{"formula": "B6 Co23", "sg": "Fm3̄m", "xc": "r2SCAN+rVV10//rev-vdW-DF2", "remark": "not checked against measurements; a lower electronic state may exist", "energy of formation [eV/atom]": -0.1}
{"formula": "π-phase Mg₃FeAl₉Si₅", "case": "r2SCAN structure", "xc": "DFT (r2SCAN)", "product ρλ of resistivity and mean free path (constant mean free path, along a) [×10⁻¹⁶ Ω m²]": 29.7, "product ρλ of resistivity and mean free path (constant mean free path, along c) [×10⁻¹⁶ Ω m²]": 30.1, "product ρλ of resistivity and mean free path (constant mean free path, from the conductivity's mean over directions) [×10⁻¹⁶ Ω m²]": 29.9}
{"formula": "gas-phase reaction Si(NMe2)3(OH) → Si(NMe2)2(OH) + NMe2", "xc": "a collision-limit estimate on r2SCAN-D4//PBE0-D3(BJ)", "remark": "not checked against measurements", "log10 of an upper bound on the high-pressure rate constant in s⁻¹ (200 °C)": -21.1, "log10 of an upper bound on the high-pressure rate constant in s⁻¹ (300 °C)": -13.9, "log10 of an upper bound on the high-pressure rate constant in s⁻¹ (400 °C)": -8.8}
{"formula": "amorphous In-Ga-Zn oxide (In:Ga:Zn = 4:2:3)", "case": "O atom (bonded to 2 In and 1 Zn; 3.14 Å from the defect) at an O vacancy holding one H (charge -1; as H on metal; the missing O was bonded to 1 In, 1 Ga and 1 Zn; nearest metals Ga at 1.4 Å, In at 1.8 Å, Zn at 2.2 Å, In at 3.2 Å and Zn at 3.3 Å)", "xc": "DFT (r2SCAN)", "remark": "such values missed their lab check; a learned potential made the glass; it may ionize in a larger cell; metals trap two of the electrons, and in HSE06 such forms are almost never as stable as charge +1", "quadrupole coupling C_Q of ¹⁷O [MHz]": 4.82, "field-gradient asymmetry η": 0.63}
{"formula": "o-HfO₂", "sg": "Pca2₁", "case": "point defect Arᵢ", "xc": "hybrid DFT (HSE06)", "remark": "the carriers may be the host's own; a lower state may be missing; a charge may not be stable; a further charge may be stable; this method missed its lab check", "highest stable charge [e]": 4}
{"formula": "amorphous-phase InGaZnO₄", "case": "16 O atoms (those within 4 Å of the defect) at an O vacancy holding one H (charge +1; as H on metal; the missing O was bonded to 1 In, 1 Ga and 1 Zn; nearest metals In at 1.9 Å, Ga at 2.3 Å, Zn at 2.4 Å, In at 2.8 Å and In at 3.4 Å)", "xc": "DFT (r2SCAN)", "remark": "not checked against measurements; a learned potential made the glass; without the cell's charged background, about 0.2 eV higher per unit of positive charge", "mean initial-state O 1s binding-energy shift (relative to the same atoms without the defect) [eV]": 0.14}
{"formula": "Al(C₂H₅)₃* + ScI₃* -> Al(C₂H₅)₃I* + ScI₂* on Al/Sc-terminated Al₃Sc (111)", "xc": "r2SCAN+rVV10//rev-vdW-DF2", "remark": "this method puts whole depositions too far uphill", "reaction energy (each species adsorbed separately) [eV]": 1.10}
{"formula": "zinc-blende ZnS(110), with one H2S for each top Zn, a third of them split into SH and H", "case": "band of the rock of SH2 bonded to Zn (mixed with the bend of SH bonded to Zn; the lower in wavenumber of 2 such; 3 modes per cell), 1.2 nm² cell", "xc": "DFT-PBEsol", "remark": "not checked against measurements; rough, from few k-points", "infrared intensity (per cell, summed over both in-plane directions) [km/mol]": 43}
{"formula": "Si(100)-2×1 fully terminated by H–Si–Si–H dimers", "case": "reaction Si-H* + SiHCl3 → Si-Cl* + SiH2Cl2 (ligand's swap with surface hydrogen), 1.18 nm² cell", "xc": "transition-state theory on HSE06-D3(BJ)//r2SCAN+rVV10 with a ωB97M-V cluster correction", "remark": "not checked against measurements", "log10 of the rate of crossing the barrier in s⁻¹ (from the gas at 1 Torr, per free site, 100 °C)": -17.1, "log10 of the rate of crossing the barrier in s⁻¹ (from the gas at 1 Torr, per free site, 200 °C)": -13.1, "log10 of the rate of crossing the barrier in s⁻¹ (from the gas at 1 Torr, per free site, 300 °C)": -10.5, "log10 of the rate of crossing the barrier in s⁻¹ (from the gas at 1 Torr, per free site, 400 °C)": -8.7, "log10 of the rate constant of crossing the barrier in s⁻¹ (from the adsorbed state, 100 °C)": -10.8, "log10 of the rate constant of crossing the barrier in s⁻¹ (from the adsorbed state, 200 °C)": -5.8}
{"formula": "the gas-phase protolysis Ru(EtCp)2 + HI → Ru(EtCp)I + EtCpH", "case": "EtCpH: 1-ethylcyclopentadiene", "xc": "ωB97M-V//ωB97X-D3(BJ)", "remark": "this method missed its lab check on activation energies; the saddle lies below the separated products", "activation enthalpy at 298 K (from separated reactants, singlet path) [kJ/mol]": 107.4}
{"formula": "the gas-phase dissociative ionization e⁻ + SiH3(SH) → SiH2(SH) + H⁺ + 2 e⁻", "xc": "r2SCAN-D4//ωB97X-D3(BJ)", "remark": "not checked against measurements", "thermochemical threshold energy at 0 K [eV]": 17.21}
{"formula": "SiHCl₃ on Ru(0001) precovered with 0.25 ML O in hcp sites, (2×2) cell", "case": "coverage 0.99 per nm², reacted: split into SiCl2 (on O and Ru), H (on Ru) and Cl (on Ru), 1 Si-H and 1 Si-Cl bonds opened", "xc": "vdW-DF2", "shortest bond from adsorbate Si to surface O [Å]": 1.63}